Computed values

Q: What does RPBE give for monoclinic Ni4Si3Ge (Pm)?
A: The density of states within about 0.2 eV of the Fermi level is 0.302 states/eV per atom.

Task: estimate the r²SCAN result for tetragonal WIrO6 (P4/mmm) (+2.4% uniaxial deformation along [001], cell otherwise fixed).
Answer: density of states within about 0.2 eV of the Fermi level 0.410 states/eV per atom, energy relative to the unstrained cell 13.02 meV/atom and uniaxial stress, positive in tension 12.58 GPa

Task: estimate the GGA-PBEsol result for monoclinic EuScMn4P4 (P2/m) (+0.8% strain applied along the [010] axis) (remark: doubtful).
Answer: density of states within about 0.2 eV of the Fermi level 0.784 states/eV per atom and spin polarisation near the Fermi level 19.25 %

Task: estimate the GGA-PBE result for trigonal CSi3 (P3m1) (+1.8% [0001]/[1-100] shear strain).
Answer: density of states within about 0.2 eV of the Fermi level 0.246 states/eV per atom and mean Fermi velocity 5.578 10⁵ m/s

Q: What does GGA-PBEsol give for a 2D sheet of ZrSnSe4 (same cell size and shape as TiSnSe4)?
A: The density of states within about 0.2 eV of the Fermi level is 0.187 states/eV per atom.

Q: What does GGA-PBE give for tetragonal Au2Ga5 (I4/mmm) (under 8 GPa)?
A: The density of states within about 0.2 eV of the Fermi level is 0.339 states/eV per atom.

Task: estimate the GGA-PBE result for trigonal HgCoOSe (P3m1) (remark: not the ground state).
Answer: density of states within about 0.2 eV of the Fermi level 0.747 states/eV per atom, mean Fermi velocity 3.923 10⁵ m/s, spin polarisation near the Fermi level 0.43 % and largest spin moment on one atom 1.745 μB

Q: What does GGA-PBEsol give for trigonal YScV2O6 (P-3m1) (nonmagnetic calculation)?
A: The density of states within about 0.2 eV of the Fermi level is 0.903 states/eV per atom.

Task: estimate the r²SCAN result for YAlSe3 (Pm-3m) (at 2.5 GPa).
Answer: density of states within about 0.2 eV of the Fermi level 0.159 states/eV per atom

Task: estimate the RPBE result for HfTi4N5 (Immm) (at 16 GPa).
Answer: density of states within about 0.2 eV of the Fermi level 0.383 states/eV per atom

Task: estimate the GGA-PBEsol result for cubic W2MoCo (Fm-3m).
Answer: density of states within about 0.2 eV of the Fermi level 0.993 states/eV per atom, spin polarisation near the Fermi level -19.88 % and largest spin moment on one atom 1.122 μB

Q: What does GGA-PBE give for monoclinic CoAuNi2Si4 (Pm)?
A: The density of states within about 0.2 eV of the Fermi level is 0.294 states/eV per atom.